Computed values

a-SiO2 (4.1 OH/nm²), reaction O-[C5H10F3Si]* + MoO2Cl2 → O-MoOCl2(O[C5H10F3Si])* at a full inhibitor layer of (dimethylamino)dimethyl(3,3,3-trifluoropropyl)silane (bound by SiMe2(C2H4CF3)(NMe2) + H* → SiC5H10F3* + C2H7N; 2.1 per nm²), less one molecule per cell,, 1.45 nm² periodic slab, gas held at 10 Pa
functional: transition-state theory on r2SCAN+rVV10
remark: not checked against measurements; one patch of a glass that a learned potential made; the slab has a lower form; with estimated vibrations
log10 of the prefactor of the reaction from the adsorbed state in s⁻¹ at 400 °C: 13.2
common logarithm of the forward reaction rate coefficient (per second, from the adsorbed state) at 400 °C: 0.4

(-111) facet of monoclinic HfO2 bearing 2.3 terminal and 2.3 bridging hydroxyl (OH) groups per square nanometer, reaction O-H* + HfCp(NMe2)3 → O-Hf(NMe2)3* + CpH (HfCp(NMe2)3 = (cyclopentadienyl)tris(dimethylamido)hafnium), supercell area of 1.31 nm²
functional: ωB97M-V//r2SCAN+rVV10
remark: not checked against measurements; the gaseous product is hardly bound there
reaction energy from the separated reactants to the adsorbed products: -1.82 eV

clean TiN(100), reaction [C4H11O3Si]* + Mo(CO)6 → [C4H11O3Si]Mo(CO)5* + CO at a full inhibitor layer of butyltrihydroxysilane (bound by Si(nBu)(OH)3 → SiC4H11O3* + ½ H2; 5.6 per nm²), less one molecule per cell,, 1.78 nm² periodic slab, gas held at 10 Pa
functional: transition-state theory on rev-vdW-DF2//r2SCAN+rVV10
remark: not checked against measurements; a higher saddle may lie on the way; a structure isn't fully relaxed; from a constrained structure, not a true saddle; its electronic state is in doubt; the separated products may be too high; with estimated vibrations
common logarithm of the net per-site reaction rate in s⁻¹ at 150 °C, competition from other reactions ignored: -34.0
common logarithm of the net per-site reaction rate in s⁻¹ at 250 °C, competition from other reactions ignored: -27.8
common logarithm of the net per-site reaction rate in s⁻¹ at 350 °C, competition from other reactions ignored: -23.7

a-Si3N4 with an areal density of 4.3 per nm² for NH2 and 4.3 per nm² for NH, reaction [C8H18O3P]* + Mo(CO)6 → [C8H18O3P]Mo(CO)5* + CO at a full inhibitor layer of octylphosphonic acid (bound by OctPO3H2 + NH2* → PC8H18O3* + NH3; 4.3 per nm²), less one molecule per cell,, supercell area of 1.16 nm²
functional: rev-vdW-DF2//r2SCAN+rVV10
remark: not checked against measurements; its edge-sharing tetrahedra may be unusually reactive; one patch of a glass that a learned potential made; the reference layer relaxed to a lower form; the slab has a lower form
ETS relative to the separated reactants: 1.66 eV
Ea from the adsorbed state: 2.09 eV
reaction energy from the separated reactants to the adsorbed products: 0.85 eV
overall energy change of reaction from isolated reactants to isolated products: 0.86 eV

model ruthenium native oxide, disordered RuO2 on Ru(0001), OH density 3.8 per nm², reaction C2H3O2* + H2 → AcOH + H* at a full inhibitor layer of acetic acid (bound by AcOH + OH* → C2H3O2* + H2O; 3.8 per nm²), 1.57 nm² periodic slab, gas held at 10 Pa
functional: transition-state theory on r2SCAN+rVV10
remark: this method missed its lab check on layers' densities and losses; one patch of a glass that a learned potential made; the loss may only thin the layer
common logarithm of the net per-site reaction rate in s⁻¹ at 150 °C, competition from other reactions ignored: -7.5
common logarithm of the net per-site reaction rate in s⁻¹ at 250 °C, competition from other reactions ignored: -4.6
common logarithm of the net per-site reaction rate in s⁻¹ at 350 °C, competition from other reactions ignored: -3.0
common logarithm of the net per-site reaction rate in s⁻¹ at 450 °C, competition from other reactions ignored: -2.0

clean W(110) surface, dimethylbis(methylcyclopentadienyl)hafnium adsorbed on a full inhibitor layer of acetylacetone (enol) (bound by Hacac → C5H7O2* + ½ H2; 2.7 per nm²), supercell area of 1.48 nm²
functional: transition-state theory on r2SCAN+rVV10
remark: not checked against measurements; with estimated vibrations
Arrhenius activation energy of molecular desorption at 250 °C: 0.58 eV
log10 of the pre-exponential for desorption of the adsorbed molecule without reaction, in s⁻¹, at 250 °C: 18.4
log10 of the first-order rate constant for molecular desorption in s⁻¹ at 150 °C: 11.4
log10 of the first-order rate constant for molecular desorption in s⁻¹ at 250 °C: 12.7

clean Cu(111) surface, reaction [C8H17O3P]H* + HfCp(NMe2)3 → [C8H17O3P]Hf(C5H5)(NMe2)2* + HNMe2 (HfCp(NMe2)3 = (cyclopentadienyl)tris(dimethylamido)hafnium) at a full inhibitor layer of octylphosphonic acid (bound by OctPO3H2 → PC8H18O3* + ½ H2; 5.4 per nm²), less one molecule per cell,, supercell area of 1.48 nm²
functional: optB88-vdW//r2SCAN+rVV10
remark: not checked against measurements; a structure isn't fully relaxed; the reference layer relaxed to a lower form; the top may be a constrained point on the way into the layer
ETS relative to the separated reactants: 3.40 eV

clean Ru(0001) surface, tricarbonyl(trimethylenemethane)ruthenium adsorbed on a full inhibitor layer of phenylphosphonic acid (bound by PhPO3H2 → PC6H6O3* + ½ H2; 1.9 per nm²), less one molecule per cell,, supercell area of 1.57 nm²
functional: transition-state theory on optB88-vdW//r2SCAN+rVV10
remark: not checked against measurements; with estimated vibrations
Arrhenius activation energy of molecular desorption at 250 °C: 3.24 eV
log10 of the first-order rate constant for molecular desorption in s⁻¹ at 150 °C: -20.4
log10 of the first-order rate constant for molecular desorption in s⁻¹ at 250 °C: -13.0
log10 of the first-order rate constant for molecular desorption in s⁻¹ at 350 °C: -8.0

clean Rh(111) surface, reaction MoF6 → MoF5* + F*, 0.99 nm² periodic slab, gas held at 10 Pa
functional: transition-state theory on optB88-vdW//r2SCAN+rVV10
remark: r2SCAN+rVV10 missed its lab check on sticking probabilities; its electronic state is in doubt; r2SCAN+rVV10's magnetism here may be an artefact
Arrhenius parameter Ea for the rate constant from the adsorbed state at 250 °C: 0.47 eV
common logarithm of the forward reaction rate coefficient (per second, from the adsorbed state) at 250 °C: 7.2
log10(k_−1/s⁻¹) for the reverse step at 250 °C: 11.2
log10 of the one-way (forward) rate per site in s⁻¹ at 250 °C, with no reverse reaction: 4.2

amorphous InGaZnO4 with 6.9 OH per nm², reaction Hf(MeCp)2Me(OMe) → Hf(MeCp)2(OMe)* + Me* (with one of the surface's OH pulled off it and onto the Hf in the product's settled form, so that the unit has no bond to the surface; Hf(MeCp)2Me(OMe) = methoxo(methyl)bis(methylcyclopentadienyl)hafnium), 1.16 nm² cell
functional: r2SCAN+rVV10
remark: not checked against measurements; a product has no bond to the surface, and might desorb; one patch of a glass that a learned potential made; the slab has a lower form
reaction energy to the adsorbed products relative to the separated reactants (annealed surface): -2.46 eV

bare TaN(100), cubic phase, distorted, reaction C4H12NSi* + NH3 → C4H14N2Si + H* at a full inhibitor layer of bis(dimethylamino)dimethylsilane (bound by SiMe2(NMe2)2 → SiC4H12N* + C2H6N*; 1.3 per nm²), supercell area of 1.54 nm²
functional: RPBE//r2SCAN+rVV10
remark: r2SCAN+rVV10 missed its lab check on layers' densities and losses; from a constrained structure, not a true saddle; its electronic state is in doubt; the ideal slab's distortion is peculiar to this cell
ETS relative to the separated reactants: 2.38 eV

Si(100)-(2×1), with one H on each dimer atom, carrying the product of Mo(cht)(CO)3 → Mo(cht)(CO)2* + CO, reaction Mo(cht)(CO)2* + H2 → MoH(CO)2(cht·H)* (and then MoC9H10O2 leaves to the gas), supercell area of 1.18 nm²
functional: rev-vdW-DF2//r2SCAN+rVV10
remark: not checked against measurements
Ea from the adsorbed state: 1.14 eV
ETS relative to the separated reactants: 1.08 eV
reaction energy from the separated reactants to the adsorbed products: 0.50 eV
overall energy change of reaction from isolated reactants to isolated products: 1.01 eV
E_des of the gaseous product: 0.50 eV

O-MoH(C5H5)2*-modified a-Ta2O5 (4.7 OH per square nanometre), the chemisorbed product of O-H* + MoCp2H2 → O-MoH(C5H5)2* + H2, reaction MoH(C5H5)2* + H2 → MoH2(C5H5)* + CpH, supercell area of 1.27 nm²
functional: r2SCAN+rVV10
remark: one patch of a glass that a learned potential made; the precursor's own reaction is doubtful; the slab has a lower form
length of the Mo-H bond created by the reaction, measured in the product: 1.67 angstrom

AlN(0001), with NH2 on three in four of the top Al atoms and NH3 on the rest, carrying the product of N-H* + MoO2Br2 → N-MoO2Br* + HBr, reaction MoO2Br* + H2 → MoHO2* + HBr, 1.00 nm² cell
functional: optB88-vdW//r2SCAN+rVV10
remark: not checked against measurements; an unconfirmed saddle; the polar slab has an unscreened field; the precursor's own reaction is doubtful
Ea from the adsorbed state: 1.56 eV
ETS relative to the separated reactants: 1.45 eV

bare NiSi(010), in the setting Pnma, whose b is the shortest axis, reaction C4H9S* → C4H8 + SH* at a full inhibitor layer of butanethiol (bound by BuSH → C4H9S* + H*; 4.4 per nm²), 1.13 nm² cell
functional: transition-state theory on rev-vdW-DF2//r2SCAN+rVV10
remark: r2SCAN+rVV10 missed its lab check on layers' densities and losses; the slab has a lower form; with estimated vibrations
Arrhenius parameter Ea for the forward rate constant at 250 °C: 1.32 eV
log10 k_fwd (k_fwd in s⁻¹) at 250 °C: 0.8
log10(k_−1/s⁻¹) for the reverse step at 250 °C: 9.3
EA (Arrhenius) for volatile product desorption at 250 °C: 0.44 eV
decadic logarithm of the rate constant for release of the gaseous product from the surface in s⁻¹ at 250 °C: 12.8

pristine W-terminated WC(0001) surface, reaction HfCp(NMe2)3 → Hf(C5H5)(NMe2)2* + NMe2* (HfCp(NMe2)3 = (cyclopentadienyl)tris(dimethylamido)hafnium), supercell area of 0.88 nm²
functional: r2SCAN+rVV10
remark: this method missed its lab check on barriers; crowded by its periodic images
Ea from the adsorbed state: 0.87 eV
ETS relative to the separated reactants: -2.63 eV